ZrWGe2 in P-6m2 by DFT-PBEsol (remark: doubtful: the cell is unstable against strain in DFT) => elastic constant C11 154.3 GPa, elastic constant C12 185.9 GPa, elastic constant C13 120.9 GPa, elastic constant C33 182.6 GPa, elastic constant C44 95.16 GPa
LaSi2 in I4/mmm by DFT-PBE (remark: doubtful: the cell is unstable against strain in DFT) => elastic constant C11 80.75 GPa, elastic constant C12 44.01 GPa, elastic constant C13 4.79 GPa, elastic constant C33 217.1 GPa, elastic constant C44 -21.75 GPa
Zr3CN in R3m by DFT-PBEsol (remark: doubtful: the cell is unstable against strain in DFT) => elastic constant C11 351.6 GPa, elastic constant C12 80.95 GPa, elastic constant C13 86.09 GPa, elastic constant C33 317.2 GPa, elastic constant C44 -33.31 GPa
delafossite AgInO2, at 16 GPa by DFT-PBEsol => elastic constant C11 238.5 GPa, elastic constant C12 130.2 GPa, elastic constant C13 158.2 GPa, elastic constant C33 469.4 GPa, elastic constant C44 -6.80 GPa
B2 LaCd, at 1 GPa by PET-OMAD-S (machine-learned potential) => elastic constant C11 40.89 GPa, elastic constant C12 54.30 GPa, elastic constant C44 26.36 GPa
Ga2CS in P63/mmc by PET-OMat-S (machine-learned potential) => elastic constant C11 223.1 GPa, elastic constant C12 77.27 GPa, elastic constant C13 45.48 GPa, elastic constant C33 255.9 GPa, elastic constant C44 -11.14 GPa
LuAsO3 in R-3c by SevenNet-l3i5 (machine-learned potential) (remark: doubtful: the cell is unstable against strain in DFT) => elastic constant C11 142.6 GPa, elastic constant C12 187.9 GPa, elastic constant C13 82.36 GPa, elastic constant C33 105.8 GPa, elastic constant C44 47.94 GPa
GaSbBP3 in P3m1 by PET-OMat-S (machine-learned potential) => elastic constant C11 93.17 GPa, elastic constant C12 24.48 GPa, elastic constant C13 17.08 GPa, elastic constant C33 74.44 GPa, elastic constant C44 -13.07 GPa
MgCN2 in R-3m by DFT (LDA) => elastic constant C11 161.4 GPa, elastic constant C12 50.19 GPa, elastic constant C13 67.80 GPa, elastic constant C33 415.0 GPa, elastic constant C44 -2.46 GPa
TiPd2 in I4/mmm by DFT-PBEsol (remark: doubtful: the cell is unstable against strain in DFT) => elastic constant C11 183.6 GPa, elastic constant C12 223.4 GPa, elastic constant C13 149.8 GPa, elastic constant C33 256.8 GPa, elastic constant C44 77.76 GPa
In in I4/mmm by PET-OMat-S (machine-learned potential) => elastic constant C11 55.83 GPa, elastic constant C12 18.16 GPa, elastic constant C13 30.97 GPa, elastic constant C33 48.75 GPa, elastic constant C44 22.04 GPa [experimental value: C11 = 45.35 GPa (bct, single crystal, 300 K), C12 = 40 GPa (single crystal), C13 = 41.51 GPa (bct, single crystal, 300 K), C33 = 45.2 GPa (body-centered tetragonal, single crystal, 298 K, adiabatic), C44 = 6.51 GPa (tetragonal, single crystal, 300 K, adiabatic)]
CdPbSe2 in P-4m2 by DFT-PBEsol (remark: doubtful: the cell is unstable against strain in DFT) => elastic constant C11 51.36 GPa, elastic constant C12 31.35 GPa, elastic constant C13 39.74 GPa, elastic constant C33 53.54 GPa, elastic constant C44 -16.58 GPa
Al in I4_1/amd by DFT-r2SCAN (remark: doubtful: the cell is unstable against strain in DFT) => elastic constant C11 -1781 GPa, elastic constant C12 1947 GPa, elastic constant C13 26.97 GPa, elastic constant C33 146.5 GPa, elastic constant C44 -42.79 GPa
Ti2TaAl5 in P4/mmm by EAM (force field) => elastic constant C11 100.9 GPa, elastic constant C12 110.5 GPa, elastic constant C13 69.56 GPa, elastic constant C33 74.41 GPa, elastic constant C44 27.17 GPa
MoAl3 in Pm-3m by SevenNet-0 (machine-learned potential) (remark: doubtful: the cell is unstable against strain in DFT) => elastic constant C11 107.5 GPa, elastic constant C12 102.5 GPa, elastic constant C44 -14.30 GPa
Rb in Im-3m by PET-OMAD-S (machine-learned potential) => elastic constant C11 4.36 GPa, elastic constant C12 4.27 GPa, elastic constant C44 1.75 GPa [experimental value: C11 = 2.96 GPa (cubic, single crystal, 170 K), C12 = 2.5 GPa (bcc, 298 K), C44 = 1.71 GPa (cubic, single crystal, 170 K)]